mBJ predicts that ZnSiO$_3$ (space group Amm2) has a calculated lowest direct band-gap energy E$_{dir}$ of 5.161 eV.